Computed values

* activated complex in the gas-phase protolytic reaction between Sn(CH₃O)(CH₃)₃ and CH₃OH that yields Sn(CH₃O)₂(CH₃)₂ and CH₄, via the spin-singlet route: ωB97X-D3(BJ) H-C distance (forming bond) 1.50 Å, H-C Mayer bond order (forming bond) 0.42
* the product complex of the gas-phase silylation NbCp(CO)4 + SiH4 → Nb(SiH3)(CO)4 + CpH, singlet: ωB97X-D3(BJ) H-C distance (bond that the reaction forms) 1.10 Å, H-C Mayer bond order (bond that the reaction forms) 0.95
* product complex of the gas-phase protolysis Pt(CH3)3Cp + HCl → Pt(CH3)3Cl + CpH, total electron spin 0: ωB97X-D3(BJ) H-C distance (bond that the reaction forms) 1.11 Å, H-C Mayer bond order (bond that the reaction forms) 0.91
* transition state of the gas-phase reaction Ru(C2H5)Cp(CO)2 + Si(OH)2(OSiH3)2 → Ru(OSi(OH)(OSiH3)2)Cp(CO)2 + C2H6, singlet path, step 1 of 2; second reactant: a molecular model of a geminal silanol; surface modeled: silica: ωB97X-D3(BJ) H-C distance (bond that the reaction forms) 1.27 Å, H-C Mayer bond order (bond that the reaction forms) 0.50